Computed values

[r2SCAN] HfFeSi2 (space group Immm, No. 71): bulk modulus = 151 GPa
[r2SCAN] Sc2TiMnRh2 (space group P-3m1, No. 164): bulk modulus = 118 GPa